With LDA, we obtain for a SrTiO₃–CaTiO₃ perovskite superlattice with (110) orientation (alternating 2 and 2 cation planes, zero stress) (remark: not checked against measurements) a total energy relative to the perovskite end members (0.5 SrTiO₃ + 0.5 CaTiO₃) of 61.1 meV per formula unit.